Computed values

According to r²SCAN, N at the O position (next to 2 Mg and 2 Zn) in ordered Mg0.25Zn0.75O (Pmm2) (25% N doping) (remark: doubtful) has a net spin magnetization integrated over the cell of 1 μB and a largest local magnetic moment (spin contribution) of 0.530 μB.
According to GGA-PBE, a neutral Sn vacancy (site 1 of 3) in ordered Sn0.5Si0.5C (P3m1) (36-atom simulation cell) (remark: doubtful: the moment doesn't fit the electron count, so bands are partly filled on this k-mesh) has a net spin magnetization integrated over the cell of 2.246 μB and a largest local magnetic moment (spin contribution) of 0.223 μB.
According to GGA-PBEsol, Mn at the Li position in LiHS (Pmc2_1) (25% Mn doping) has a net spin magnetization integrated over the cell of 4 μB and a largest local magnetic moment (spin contribution) of 3.463 μB.
According to GGA-PBE, Br substituting for Se in a sheet of HfSe2 (7.14% Br) (remark: doubtful: the moment doesn't fit the electron count, so bands are partly filled on this k-mesh) has a net spin magnetization integrated over the cell of 0.500 μB and a largest local magnetic moment (spin contribution) of 0.044 μB.
According to PBE+D3(BJ), a neutral Zn vacancy in ordered ZnS0.5Se0.5 (C222) (biaxially strained by +0.75% in the (110) plane ({100} in cubic notation), cell of 32 atoms) (remark: doubtful: the moment doesn't fit the electron count, so bands are partly filled on this k-mesh) has a net spin magnetization integrated over the cell of 0.875 μB and a largest local magnetic moment (spin contribution) of 0.233 μB.
According to BLYP, a neutral Sb vacancy in NiFeSb (R3m) (24-atom simulation cell) (remark: doubtful) has a net spin magnetization integrated over the cell of 0.130 μB and a largest local magnetic moment (spin contribution) of 2.997 μB.
According to PBE+D3(BJ), the neutral Cu interstitial in HfZrN2I2 (R3m) (24-atom simulation cell) (remark: doubtful) has a net spin magnetization integrated over the cell of 0.000 μB and a largest local magnetic moment (spin contribution) of 0.000 μB.
According to GGA-PBEsol, Cd at the Ga position in ScCu2GaO4 (P-3m1) (1 out of 4) has a net spin magnetization integrated over the cell of 1 μB and a largest local magnetic moment (spin contribution) of 0.093 μB.
At the r²SCAN level, neutral Zn on the Sn site in Cu2ZnSnS4 (I-4) (32-atom simulation cell) (remark: doubtful: the moment doesn't fit the electron count, so bands are partly filled on this k-mesh) shows a net spin magnetization integrated over the cell of 0.666 μB and a largest local magnetic moment (spin contribution) of 0.065 μB.
According to DFT-LDA, a neutral F vacancy in matlockite PbFCl (24-atom simulation cell) has a net spin magnetization integrated over the cell of 1 μB and a largest local magnetic moment (spin contribution) of 0.243 μB.
According to GGA-PBE, a neutral Zn vacancy (site 2 of 4) in ordered ZnS0.75Se0.25 (P3m1) (32-atom simulation cell) (remark: doubtful) has a net spin magnetization integrated over the cell of 0.109 μB and a largest local magnetic moment (spin contribution) of 0.028 μB.
At the PW91 level, the neutral H interstitial in zinc-blende Si0.5Ge0.5 (F-43m) (54-atom simulation cell) (remark: doubtful: the moment doesn't fit the electron count, so bands are partly filled on this k-mesh) shows a net spin magnetization integrated over the cell of 0.592 μB and a largest local magnetic moment (spin contribution) of 0.051 μB.
According to PBE+D3, the neutral F interstitial in ordered Ge0.25Si0.75O2 (C2) (24-atom simulation cell) has a net spin magnetization integrated over the cell of 1 μB and a largest local magnetic moment (spin contribution) of 0.628 μB.
According to SCAN, Sc at the Ti position in TiSi5C6 (P3m1) (1 out of 4) has a net spin magnetization integrated over the cell of 1 μB and a largest local magnetic moment (spin contribution) of 0.253 μB.
According to HSEsol, N substituting for O (site 1 of 4) in Mg4CdCuO6 (P2/m) (16.7% N) (remark: doubtful) has a net spin magnetization integrated over the cell of 2 μB.
At the r²SCAN level, Cl at the F position in CaCrF4 (I4/mcm) (1 out of 16) shows a net spin magnetization integrated over the cell of 16 μB and a largest local magnetic moment (spin contribution) of 3.744 μB.